Computed values

At the r2SCAN level, a slab model of the (010) surface of Ba$_3$Cu$_2$O$_5$ (about 8 Å thick, orientation given in the ordered crystal's axes, with strontium in place of the outermost barium) shows a magnetic moment of 0.10 μB/atom. According to PBEsol, a (110)-oriented half-Heusler DyPtSb surface (slab thickness = 4.6 Å) has a magnetic moment of 1.59 μB/atom. At the GAM level, VAlF$_5$ (Immm) shows a magnetic moment of 0.43 μB/atom. According to r2SCAN, a (101)-oriented CaFe$_2$Si$_2$ surface (I4/mmm) (slab thickness = 3.6 Å) has a magnetic moment of 0.79 μB/atom. At the HSE06 level, a (001)-oriented CuZrF$_6$ surface (C2/m) (slab thickness = 8.3 Å) (remark: doubtful) shows a magnetic moment of 0.12 μB/atom. According to rev-vdW-DF2, MnPt4Co5 (P4/m) has a magnetic moment of 1.28 μB/atom. According to r2SCAN, Nb$_5$Co$_5$RuPt (Imm2) has a magnetic moment of 0.57 μB/atom. According to r2SCAN+SOC, a (11$\bar{2}$0)-oriented Li$_2$UN$_2$ surface (P$\bar{3}$m1) (slab thickness = 5.2 Å) has a magnetic moment of 0.12 μB/atom.